## SiCl3 [R-3, No. 148], P = 8 GPa
PBEsol+D3 results
remark: without LO-TO splitting
highest optical phonon frequency at Γ: 652 cm^-1

## Si3C [Imm2, No. 44]
r²SCAN results
remark: without LO-TO splitting
highest optical phonon frequency at Γ: 678 cm^-1

## Cu2Sb-type manganese aluminum germanide, -1% [001] uniaxial strain
r²SCAN results
remark: without LO-TO splitting
highest optical phonon frequency at Γ: 356 cm^-1

## HfW2Si2C5 [R3m, No. 160]
r²SCAN results
remark: without LO-TO splitting
highest optical phonon frequency at Γ: 839 cm^-1

## TaCo2Al [Fm-3m, No. 225], -1.5% equibiaxial strain in (001)
SevenNet-0 (machine-learned potential) results
remark: without LO-TO splitting
highest optical phonon frequency at Γ: 233 cm^-1

## Cd3PCl3 [Pm, No. 6]
PBEsol results
remark: without LO-TO splitting
highest optical phonon frequency at Γ: 357 cm^-1

## HfAlC2 [P4/mmm, No. 123], -2.4% [001] uniaxial strain
r²SCAN results
remark: without LO-TO splitting
highest optical phonon frequency at Γ: 722 cm^-1

## BeSiSb2 [I-42d, No. 122]
PET-OMAD-S (machine-learned potential) results
remark: without LO-TO splitting
highest optical phonon frequency at Γ: 513 cm^-1